First-principles data

Crystal; Symmetry; System; Method; Remark; Result
Ca6Si2SO; C2/m; -; r2SCAN; -; elastic Debye temperature θ_D 372.0 K
AlTa4C3 MAX phase; -; -; rev-vdW-DF2; -; density of states N(E) averaged over approximately E_F ± 0.4 eV 0.323 states/eV per atom
orthorhombic Mg2BaS3; #71; neutral antisite S on the Mg sublattice, 30-atom cell, from the pure elements; r²SCAN+D3(BJ)-ATM; -; energy of formation 4.73 eV
hexagonal Ir2Cr; #189; neutral vacancy on the Ir sublattice (13-fold site), 27-atom cell; r2SCAN; -; "mean radial displacement of the defect's first coordination shell (positive outward) -0.033 angstrom; largest displacement of a host atom 0.053 angstrom"
ZnS; P3m1; Na substituting for Zn (site 2 of 8), 1 in 24; PBEsol; doubtful; "total spin moment m_s of the cell 0.100 Bohr magnetons; maximum atom-resolved spin moment 0.018 Bohr magnetons"
tetragonal Pd4RhY5; #123; -; PBEsol; without LO-TO splitting; highest-frequency Γ mode without LO–TO splitting 195 cm-1
rhombohedral IrF3 (iridium trifluoride); #167; (10-10)-oriented surface, 5.7 Å film; HSE06; -; ionization energy 6.99 eV
Pd4AgSn; C2/m; (100) surface, 4.2 Å film; r2SCAN; -; surface energy σ 1.54 J/m^2